{"compound": "antiferroelectric PbZrO3", "system": "Ce incorporated on the Zr sublattice (Ce_Zr)", "method": "hybrid DFT (HSE06)", "remark": "this charge state isn't settled", "Ce–O nearest-neighbour bond length for charge +4 [angstrom]": 2.08, "off-center distance of the Ce dopant, charge state +4 [angstrom]": 0.12, "Ce–O nearest-neighbour bond length for charge 0 [angstrom]": 2.15, "off-center distance of the Ce dopant, charge state 0 [angstrom]": 0.01, "Ce–O nearest-neighbour bond length for charge -1 [angstrom]": 2.25, "off-center distance of the Ce dopant, charge state -1 [angstrom]": 0.06}